YNbO4 in P-4m2 by r²SCAN -> lattice constant a 3.570 Å, lattice constant c 5.396 Å, density 5.937 g/cm³, mean distance to the nearest neighbour 2.092 Å; vs experiment: YNbO4 (β-fergusonite, C2/c): density 5.57 g/cm³ (calculated from cell)
LaYPt4Si4 in Cmmm, ε_[100] = +0.5%, uniaxial by r²SCAN -> lattice constant a 6.084 Å, lattice constant b 9.932 Å, lattice constant c 6.024 Å, density 10.22 g/cm³, mean distance to the nearest neighbour 2.584 Å, shortest distance from Pt to its first shell of neighbours 2.405 Å
Al2B4N3P3 in Amm2 by r²SCAN+rVV10 -> lattice constant a 6.772 Å, lattice constant b 3.084 Å, lattice constant c 16.13 Å, density 2.289 g/cm³, mean distance to the nearest neighbour 1.660 Å
hexagonal zinc telluride in P63mc by GGA-PBEsol -> lattice constant a 4.278 Å, lattice constant c 7.044 Å, density 5.740 g/cm³, mean distance to the nearest neighbour 2.626 Å; vs experiment: a = 4.31, c = 7.09 Å (hexagonal high-temperature form, high-temperature form, above 430 C); ZnTe (zincblende, F-43m): density 5.64 g/cm³
NbTi3Si3Ge in Pm, ε_[100] = +2%, uniaxial by GGA-PBEsol -> lattice constant a 4.495 Å, lattice constant b 3.569 Å, lattice constant c 7.490 Å, density 5.437 g/cm³, mean distance to the nearest neighbour 2.566 Å, shortest distance from Ti to its first shell of neighbours 2.512 Å
ZrCo6Ge3Si3 in P-6m2, P = 6 GPa by r²SCAN -> lattice constant a 4.890 Å, lattice constant c 7.554 Å, density 7.930 g/cm³, mean distance to the nearest neighbour 2.360 Å, shortest distance from Zr to its first shell of neighbours 2.596 Å, longest distance from Zr to its first shell of neighbours 3.113 Å
In4TeSe2S in P3m1 by PBE+D3(BJ) -> lattice constant a 4.076 Å, lattice constant c 16.60 Å, density 5.401 g/cm³, mean distance to the nearest neighbour 2.681 Å
NaLiNb2O6 in R3, ε_[0001] = +1.5%, uniaxial by GGA-PBE -> lattice constant a 5.376 Å, lattice constant c 14.21 Å, density 4.366 g/cm³, mean distance to the nearest neighbour 1.957 Å, shortest distance from O to its first shell of neighbours 1.882 Å, longest distance from O to its first shell of neighbours 1.883 Å
HfZrSi2 in Pmc21 by GGA-PBE -> lattice constant a 3.797 Å, lattice constant b 5.285 Å, lattice constant c 6.957 Å, density 7.754 g/cm³, mean distance to the nearest neighbour 2.600 Å, shortest distance from Zr to its first shell of neighbours 2.727 Å
NiFe in C2/m, ε_[001] = -1.6%, uniaxial by GGA-PBE -> lattice constant a 8.366 Å, lattice constant b 2.536 Å, lattice constant c 4.322 Å, density 8.437 g/cm³, mean distance to the nearest neighbour 2.467 Å, shortest distance from Ni to its first shell of neighbours 2.467 Å; vs experiment: unstrained NiFe (tetrataenite, P4/mmm): density 8.28 g/cm³
hafnium silicate in Cmmm, P = 6 GPa by r²SCAN -> lattice constant a 6.268 Å, lattice constant b 6.446 Å, lattice constant c 2.930 Å, density 7.591 g/cm³, mean distance to the nearest neighbour 1.829 Å, mean distance from the Hf site to its 6 nearest neighbours 2.037 Å; vs experiment: HfSiO4 (hafnon, zircon type, I41/amd) at ambient pressure: density 7 g/cm³
tetraphosphorus pentasulfide in P21/m by r²SCAN+D3(BJ) -> lattice constant a 6.360 Å, lattice constant b 10.85 Å, lattice constant c 6.597 Å, density 2.305 g/cm³, mean distance to the nearest neighbour 2.107 Å, β of the conventional cell 115.9 °; vs experiment: density 2.26 g/cm³ (β, single crystal, X-ray density, X-ray diffraction)